HSE06 run on orthorhombic NiRh₄ [Immm, #71] (remark: doubtful: it includes the strain energy of another functional's geometry) finished: formation enthalpy = 0.07 eV/atom
vdW-DF3-opt2 run on orthorhombic ZnAu₃Ba₄ [Pmm2, #25], neutral Au antisite on the Zn site, 32-atom simulation cell, with respect to the elemental phases (remark: doubtful: it includes the strain energy of another functional's geometry) finished: formation energy = -1.06 eV
r2SCAN run on monoclinic Pt₂ZrHfLa₂ [C2/c, #15], neutral Ne interstitial, 24 atoms/cell finished: electronic DOS in a window of about ±0.4 eV centered on the Fermi energy = 0.790 states/eV per atom
PBEsol run on LaAlGe [P-6m2], neutral C interstitial, 24-atom cell finished: maximum atomic displacement in the host lattice = 0.172 Å
HSE06 run on La8Sb5Te [I-4] finished: electronic DOS in a window of about ±0.4 eV centered on the Fermi energy = 0.808 states/eV per atom
r2SCAN run on (0001) hexagonal Ga₂Au₂Sb surface [P6₃/mmc, #194], 19.2 Å thin film (remark: doubtful) finished: electronic DOS in a window of about ±0.2 eV centered on the Fermi energy = 0.256 states/eV per atom
HISS run on Ra2LaOsO6 [Fm-3m], neutral Ra vacancy, 30-atom cell (remark: not the ground state; doubtful) finished: calculated largest spacing between adjacent energy levels near the Fermi level = 0.675 eV
HSE06 run on (110) cubic IrAgCs₂Cl₆ surface [Fm3̄m, #225], 10.7 Å thin film finished: EA = 4.77 eV
PBEsol run on CrRh6Ga [P4/mmm], neutral Ga vacancy, 32-atom cell, from the pure elements finished: formation energy = 3.63 eV
SevenNet-0 (machine-learned potential) run on monoclinic Cr₂Sc₂CSi₂ [C2/m, #12], neutral Cr antisite on the Sc site, 28-atom simulation cell, with respect to the elemental phases finished: formation energy = 2.31 eV
LDA run on (110) tetragonal SrHN surface [I4mm, #107], 10.6 Å thin film finished: EA = 1.65 eV
PET-MAD-S 1.6 (machine-learned potential) run on rhombohedral Ti₂WZr₂C₅ [R3m, #160], neutral vacancy on the C sublattice (next to 3 Ti and 3 Zr), 40-atom simulation cell, with respect to the elemental phases finished: formation energy = 1.02 eV